First-principles data

- Be2Zn3SSe4 (space group R3m): PBEsol Debye temperature from elastic wave velocities 340.6 K